Computed values

Pd5In (R32), neutral In vacancy, 24-atom cell, Pd-rich; PET-OMAD-S (machine-learned potential); formation enthalpy: 1.71 eV
Sr3TiFe2O9 (P-3m1); DFT (PBEsol); density of states within about 0.4 eV of the Fermi energy: 0.279 states/eV per atom; spin polarization around the Fermi energy: -17.55 %; highest spin magnetic moment among all atomic sites: 2.437 μB
Pt3NiAl4 (P4/mmm), Cu substituting for Pt (14-fold site), 1/12 substitution; r2SCAN+rVV10; density of states within about 0.4 eV of the Fermi energy: 0.333 states/eV per atom
KNa2YCl6 (R3); DFT (r2SCAN); mean atomic volume: 27.9 Å3/atom